Computed values

AlAsO4 in I-4
functional: derived from r2SCAN and from AFQMC on cohesion (with the RPA's size correction)
volume-normalised AFQMC cohesive energy: 0.318 eV/Å³

LiB₂O₂N in I4̄m2
functional: derived from r2SCAN and from AFQMC on cohesion (with the RPA's size correction)
volume-normalised AFQMC cohesive energy: 0.910 eV/Å³

LiSi2N3 in Cmc21
functional: derived from r2SCAN and from AFQMC on cohesion (with the RPA's size correction)
volume-normalised AFQMC cohesive energy: 0.580 eV/Å³

wurtzite-derived BeSiN₂
functional: derived from r2SCAN and from AFQMC on cohesion (with the RPA's size correction)
volume-normalised AFQMC cohesive energy: 0.710 eV/Å³

BeBCN3 in P21/m
functional: derived from r2SCAN and from AFQMC on cohesion (with the RPA's size correction)
volume-normalised AFQMC cohesive energy: 0.656 eV/Å³

CaGe(BO₃)₂ in R3̄
functional: derived from r2SCAN and from AFQMC on cohesion (with the RPA's size correction)
volume-normalised AFQMC cohesive energy: 0.608 eV/Å³

BeCN₂ in Cmc2₁
functional: derived from r2SCAN and from AFQMC on cohesion (with the RPA's size correction)
volume-normalised AFQMC cohesive energy: 0.763 eV/Å³